r2SCAN+rVV10 run on anatase TiO2(001) with a terminal hydroxyl coverage of 4.7 OH/nm², reaction O-Ti(NMe2)3* + H2O → O-Ti(NMe2)2(OH)* + HNMe2 (co-reactant's ligand exchange; following O-H* + Ti(NMe2)4 → O-Ti(NMe2)3* + HNMe2; the grafted Ti is bonded to one O of the surface), 1.28 nm² cell finished: H-N distance at the transition state (a bond that the reaction forms) = 1.41 Å, Ti-O distance at the transition state (a bond that the reaction forms) = 2.22 Å, O-H distance at the transition state (a bond that the reaction breaks) = 1.12 Å, Ti-N distance at the transition state (a bond that the reaction breaks) = 2.05 Å, lower bound on the transition state's imaginary frequency = 589 cm-1
one-shot HSE06 on r2SCAN+rVV10 orbitals and geometries run on a free-standing (110) film of 9 cation layers cut from rock salt (Fm-3m) MgO, bare (remark: not checked against measurements; the k-mesh can miss a band edge) finished: ionisation energy (mean of both faces) = 5.69 eV, electron affinity (mean of both faces) = 2.12 eV, calculated band gap (counting any surface states) = 3.58 eV
DFT (r2SCAN) run on Al-doped m-ZrO2 (P21/c), 6.25 cat% Al, with 1.56% compensating O vacancies, clamped to the polar phase's (001) plane at 0% biaxial strain, in its own lowest orientation, one quasi-random Zr30Al2O63 cell (remark: not checked against measurements) finished: mean static permittivity (at fixed strain) = 19.5, static permittivity normal to the film (at fixed strain, with its long axis along the film's normal and its twofold axis in the film's plane) = 16.6, mean optical permittivity = 4.75, lowest principal static permittivity (at fixed strain) = 16.3, middle principal static permittivity (at fixed strain) = 20.6, highest principal static permittivity (at fixed strain) = 21.7
a collision-limit estimate on CCSD(T)//PBE0-D3(BJ) run on gas-phase reaction GeH3Cl → GeH2Cl + H (remark: not checked against measurements) finished: log10 of an upper bound on the high-pressure rate constant in s⁻¹ (200 °C) = -21.6, log10 of an upper bound on the high-pressure rate constant in s⁻¹ (300 °C) = -14.8, log10 of an upper bound on the high-pressure rate constant in s⁻¹ (400 °C) = -10.0
HSE06 ΔSCF on r2SCAN geometries run on non-crystalline In–Ga–Zn oxide with [In]:[Ga]:[Zn] = 1:3:2, O atom (of those within 4 Å) whose 1s level changes most at an O vacancy (charge 0) (remark: not checked against measurements; a learned potential made the glass) finished: core-level O 1s binding-energy shift (relative to its element's mean in the defect-free film, mean over 18 sites) = 0.22 eV, core-level O 1s binding-energy shift (relative to its element's mean in the defect-free film, lowest of 18 sites) = -0.63 eV, core-level O 1s binding-energy shift (relative to its element's mean in the defect-free film, highest of 18 sites) = 0.94 eV, scatter (1σ) of the core-level O 1s binding-energy shift (over 18 sites) = 0.47 eV, core-level O 1s binding-energy shift (relative to its element's mean in the defect-free film, mean over the 4 sites where it's bonded to 2 Ga and 1 Zn) = 0.22 eV, core-level O 1s binding-energy shift (relative to its element's mean in the defect-free film, mean over the 3 sites where it's bonded to 1 Ga and 3 Zn) = -0.31 eV
rev-vdW-DF2 run on the reaction Rh(acac)(cod)(g) + 3/2 CH3CH(CH3)OH(g) → Rh(s) + 3/2 CH3C(CH3)O(g) + CH2CO(g) + 5 C2H4(g) + CO(g), acac: acetylacetonate, cod: 1,5-cyclooctadiene (remark: this method missed its lab check, putting depositions too far uphill) finished: electronic reaction energy = 5.94 eV, reaction free energy with each gas at 1 bar (200 °C) = 0.20 eV, reaction free energy with each gas at 1 bar (300 °C) = -0.87 eV, reaction free energy with each gas at 1 bar (400 °C) = -1.92 eV
hybrid DFT (HSE06) run on bixbyite In2O3 (Ia-3), Ga on In's site, charge +1, spin 1/2, on the In site with 6 O at a mean 2.18 Å, about C1 symmetry, nucleus: In with 6 O at 2.11 to 2.34 Å, 2.34 Å from the atom with the most spin (remark: the isotropic part lacks core polarization) finished: principal ¹¹⁵In hyperfine value (smallest in size) = -35.3 MHz, principal ¹¹⁵In hyperfine value (middle in size) = -36.8 MHz, principal ¹¹⁵In hyperfine value (largest in size) = -42.1 MHz
rev-vdW-DF2 run on SiH2N(CH3)2* → N(CH3)2* + SiH2* on Si-terminated Mo5Si3(110) (remark: not checked against measurements) finished: reaction energy (each species adsorbed separately) = -0.18 eV
r2SCAN ΔSCF on r2SCAN+rVV10 geometries run on clean CoSi2(111) surface with Si–Co–Si trilayer termination, C atom (bonded to H, O and 2 C) of intact adsorbed iPrOH, coverage 0.91 per nm² (remark: its lab check passed, but had no case like this) finished: core-level C 1s binding energy (from the Fermi level, calibrated to one measured line) = 286.87 eV
rev-vdW-DF2 on r2SCAN+rVV10 geometries run on a-SiO_x with x = 1.5 (simulation cell: Si44O66), reaction Si-Si + H2O → Si-OH + H-Si of one molecule with one Si-Si bond, at one 2.41 Å bond picked for a low transition state, with the attacked Si bonded to 2 O and 2 Si, and the leaving Si to 4 Si at angles of 97°, 118° and 121° to the bond (remark: barely checked against measurements; the glass is a bond-switching model; probably about 0.2 eV too low, to judge by coupled cluster on molecules) finished: transition-state energy (relative to the free gas and the empty glass) = 1.21 eV, activation barrier (from the molecule's lowest state beside the bond) = 1.15 eV
DFT (PBEsol) run on zinc-blende AlP, Ge_P center, charge -1 finished: on-site force constant of Ge (in any direction) = 12.0 eV/Å²
HSE06 ΔSCF on r2SCAN+rVV10 geometries run on clean, dimerized Si0.5Ge0.5(100) with p(2x2) dimer buckling, C atom (bonded to H, N and C; one of 2 alike) of intact adsorbed pyridine, coverage 0.82 per nm² (remark: one random arrangement of the alloy; less sure, as electrons probably drifted into a level that the hole pulls down) finished: core-level C 1s binding energy (from the vacuum level of the adsorbate-free surface, calibrated to one measured line) = 291.04 eV
HSE06-D3(BJ)//r2SCAN+rVV10 run on amorphous Al2O3 with 7.2 OH/nm², reaction Hf(OtBu)4 → Hf(OtBu)3* + OtBu* (Hf(OtBu)4 = tetrakis(tert-butoxo)hafnium), 2.22 nm² cell (remark: r2SCAN+rVV10 missed its lab check on barriers; one patch of a glass that a learned potential made; the saddle may be that of another motion; the slab has a lower form) finished: transition-state energy (relative to the separated reactants) = -1.29 eV
a collision-limit estimate on PBE0-D3(BJ) run on gas-phase reaction AlMeCl2(C2H4) → AlMeCl2 + C2H4 (remark: not checked against measurements) finished: log10 of an upper bound on the high-pressure rate constant in s⁻¹ (200 °C) = 11.8, log10 of an upper bound on the high-pressure rate constant in s⁻¹ (300 °C) = 12.7
RPBE run on Si3N4 (P63/m), β-Si3N4-type structure, in biaxial tension in (11-20), equal strains in the plane, free along its normal (remark: past the first instability in r2SCAN) finished: mean in-plane true stress (at 18% biaxial strain) = 44.9 GPa, mean in-plane true stress (at 20% biaxial strain) = 46.0 GPa
transition-state theory on HSE06-D3(BJ)//r2SCAN+rVV10 run on amorphous SiO2 with 4.1 OH/nm², reaction C5H9O2* + H2O → tBuCOOH + OH* at a full inhibitor layer of pivalic acid (bound by tBuCOOH + OH* → C5H9O2* + H2O; 2.8 per nm²), 1.45 nm² cell, gas at 10 Pa (remark: r2SCAN+rVV10 missed its lab check on layers' densities and losses; a higher saddle may lie on the way; one patch of a glass that a learned potential made; the loss may only thin the layer; the slab has a lower form) finished: log10 of the net rate per site in s⁻¹, ignoring competing reactions (150 °C) = -3.7, log10 of the net rate per site in s⁻¹, ignoring competing reactions (250 °C) = -2.9, log10 of the net rate per site in s⁻¹, ignoring competing reactions (350 °C) = -2.4, log10 of the net rate per site in s⁻¹, ignoring competing reactions (450 °C) = -2.0